At the r2SCAN level, La transport along the coincidence interface of Rh(111) with α-Al2O3(0001), Al-terminated (3:1 coincidence cell, rotation angle 30°, Al2O3 strained by -2.2% and -2.2%) (remark: this method missed its lab check; an idealized interface; the cell's two interfaces act on each other across the thin layer) shows an Em(La_Rh–V_Rh) along [-101] of 2.59 eV and an Em(La_Rh–V_Rh) along [1-21] of 2.59 eV.